First-principles data

formula & symmetry & theory & reflectance at 450 nm [%] & reflectance at 550 nm [%] & reflectance at 633 nm [%] & reflectance at 650 nm [%] \\
\hline
intermetallic Sr$_3$Pd$_7$Ag$_2$ & R$\bar{3}$m & r²SCAN & 50 & 58 & 58 & 58 \\
BaInSn & P3m1 & r²SCAN & 44 & 37 & 45 & 47 \\
intermetallic La$_2$MgAl & P4/mmm & r²SCAN & 58 & 62 & 59 & 59 \\
tantalum vanadium sulfide (TaVS) & P2$_1$/c & r²SCAN & 55 & 55 & 54 & 54 \\